Cs₂Rb₃KCl₆ in C2/m, monoclinic
functional: r2SCAN+rVV10 shifted to the HSE06 gap
energy at which direct absorption first reaches 1 per micrometre: 6.33 eV
computed E_onset − Eg: 0.02 eV
energy at which direct absorption first reaches 10 per micrometre: 7.04 eV
linear absorption coefficient (direct transitions, 589 nm): 0.00 per μm
η_max of an ideal 0.5 μm thick solar cell (direct transitions only): 0.0 %

CaCoCl₄ in Cmcm, orthorhombic
functional: r2SCAN+U+rVV10 shifted to the HSE06 gap
energy at which direct absorption first reaches 1 per micrometre: 4.63 eV
computed E_onset − Eg: 0.20 eV
energy at which direct absorption first reaches 10 per micrometre: 5.64 eV
linear absorption coefficient (direct transitions, 589 nm): 0.00 per μm
η_max of an ideal 0.5 μm thick solar cell (direct transitions only): 0.0 %

jadeite (NaAlSi₂O₆) in C2/c, monoclinic
functional: r2SCAN shifted to the HSE06 gap
energy at which direct absorption first reaches 1 per micrometre: 7.65 eV
computed E_onset − Eg: 0.22 eV
energy at which direct absorption first reaches 10 per micrometre: 8.68 eV
linear absorption coefficient (direct transitions, 589 nm): 0.00 per μm
η_max of an ideal 0.5 μm thick solar cell (direct transitions only): 0.0 %

GaPSe2S2 in C2
functional: r2SCAN+rVV10 shifted to the HSE06 gap
energy at which direct absorption first reaches 1 per micrometre: 3.44 eV
computed E_onset − Eg: 0.79 eV
energy at which direct absorption first reaches 10 per micrometre: 3.73 eV
linear absorption coefficient (direct transitions, 589 nm): 0.00 per μm
η_max of an ideal 0.5 μm thick solar cell (direct transitions only): 1.8 %

NaGdP₄O₁₂ in P2₁/c, monoclinic
functional: r2SCAN shifted to the HSE06 gap
energy at which direct absorption first reaches 1 per micrometre: 7.72 eV
computed E_onset − Eg: 0.05 eV
energy at which direct absorption first reaches 10 per micrometre: 9.58 eV
linear absorption coefficient (direct transitions, 589 nm): 0.00 per μm
η_max of an ideal 0.5 μm thick solar cell (direct transitions only): 0.0 %

BeGeCl₄ in Cmcm, orthorhombic
functional: r2SCAN+rVV10 shifted to the HSE06 gap
energy at which direct absorption first reaches 1 per micrometre: 4.96 eV
computed E_onset − Eg: 0.05 eV
energy at which direct absorption first reaches 10 per micrometre: 4.98 eV
linear absorption coefficient (direct transitions, 589 nm): 0.00 per μm
η_max of an ideal 0.5 μm thick solar cell (direct transitions only): 0.0 %

NaMgFeF₆ in P321, trigonal
functional: r2SCAN+U shifted to the HSE06 gap
energy at which direct absorption first reaches 1 per micrometre: 6.20 eV
computed E_onset − Eg: 0.97 eV
energy at which direct absorption first reaches 10 per micrometre: 6.35 eV
linear absorption coefficient (direct transitions, 589 nm): 0.00 per μm
η_max of an ideal 0.5 μm thick solar cell (direct transitions only): 0.0 %

Ca₁₀Al₃Ti₄Ta₃Si₁₀O₅₀ in P1̄, triclinic
functional: r2SCAN shifted to the HSE06 gap
energy at which direct absorption first reaches 1 per micrometre: 4.86 eV
computed E_onset − Eg: 0.23 eV
energy at which direct absorption first reaches 10 per micrometre: 5.14 eV
linear absorption coefficient (direct transitions, 589 nm): 0.00 per μm
η_max of an ideal 0.5 μm thick solar cell (direct transitions only): 0.0 %

W2O3(PO4)2 in Pnnm
functional: r2SCAN shifted to the HSE06 gap
energy at which direct absorption first reaches 1 per micrometre: 3.92 eV
computed E_onset − Eg: 0.05 eV
energy at which direct absorption first reaches 10 per micrometre: 4.48 eV
linear absorption coefficient (direct transitions, 589 nm): 0.00 per μm
η_max of an ideal 0.5 μm thick solar cell (direct transitions only): 0.1 %

Rb₂NaAmCl₆ in C2/m, monoclinic
functional: r2SCAN+rVV10 shifted to the HSE06 gap
energy at which direct absorption first reaches 1 per micrometre: 3.18 eV
computed E_onset − Eg: 0.08 eV
energy at which direct absorption first reaches 10 per micrometre: 6.91 eV
linear absorption coefficient (direct transitions, 589 nm): 0.00 per μm
η_max of an ideal 0.5 μm thick solar cell (direct transitions only): 0.8 %

TlAg2InBr6 in R3
functional: r2SCAN+rVV10 shifted to the HSE06 gap
energy at which direct absorption first reaches 1 per micrometre: 2.99 eV
computed E_onset − Eg: 0.32 eV
energy at which direct absorption first reaches 10 per micrometre: 3.58 eV
linear absorption coefficient (direct transitions, 589 nm): 0.00 per μm
η_max of an ideal 0.5 μm thick solar cell (direct transitions only): 4.3 %

N₃S₃F₃ in R3̄, rhombohedral
functional: r2SCAN+rVV10 shifted to the HSE06 gap
energy at which direct absorption first reaches 1 per micrometre: 5.51 eV
computed E_onset − Eg: 0.05 eV
energy at which direct absorption first reaches 10 per micrometre: 5.53 eV
linear absorption coefficient (direct transitions, 589 nm): 0.00 per μm
η_max of an ideal 0.5 μm thick solar cell (direct transitions only): 0.0 %